Computed values

crystal	case	functional	result
CHOH adsorbed on the Ru(0001) surface precovered with 5.9 × 10^14 O atoms/cm²	1.02 nm² cell	rev-vdW-DF2	shortest C–Ru bond length between adsorbate and surface 2.04 Å; shortest O–Ru bond length between adsorbate and surface 2.24 Å; intra-adsorbate C–H bond length 1.10 Å; intra-adsorbate C–O bond length 1.45 Å; intra-adsorbate O–H bond length 0.98 Å
CH₃NCH adsorbed on RuAl(110) exposing both Al and Ru atoms	-	rev-vdW-DF2	shortest C–Ru bond length between adsorbate and surface 2.02 Å; shortest N–Al bond length between adsorbate and surface 1.95 Å; shortest N–Ru bond length between adsorbate and surface 2.21 Å; intra-adsorbate C–H bond length 1.10 Å; longest C-N bond length in the adsorbate 1.47 Å